DFT results

RPBE ΔSCF on r2SCAN+rVV10 geometries gives a Ru atom (in C12H13Ru; bonded to 7 C, and to 2 Al and Ru of the surface) of reacted (benzene)(1,3-cyclohexadiene)ruthenium (split into C12H13Ru (on Al and Ru) and H (on Ru)) on pristine RuAl (110) facet (surface coverage 1.00 nm⁻²) (remark: not checked against measurements; other products may be lower; less sure for a transition metal in a compound) a core-level Ru 3d5/2 binding-energy shift (relative to Ru bonded to 10 C in gaseous Ru(C6H6)(chd), after adding the adsorbate-free surface's work function) of -0.87 eV.
r2SCAN ΔSCF on r2SCAN+rVV10 geometries predicts that a Ru atom (in C12H15Ru; bonded to H and 7 C, and to Si of the surface) of reacted (benzene)(1,3-cyclohexadiene)ruthenium (turned into C12H15Ru (with H from the slab, on Si)) on Si₀.₅Ge₀.₅(100)-(2×1) with the dangling bond of every dimer atom saturated by one H (surface coverage 0.82 nm⁻²) (remark: not checked against measurements; one random arrangement of the alloy; other products may be lower; less sure for a transition metal in a compound) has a core-level Ru 3d5/2 binding-energy shift (relative to Ru bonded to 10 C in gaseous Ru(C6H6)(chd)) of -0.64 eV, an initial-state part of the Ru 3d5/2 shift (relative to Ru bonded to 10 C in gaseous Ru(C6H6)(chd)) of 0.94 eV and a final-state (screening) part of the Ru 3d5/2 shift (relative to Ru bonded to 10 C in gaseous Ru(C6H6)(chd)) of -1.58 eV.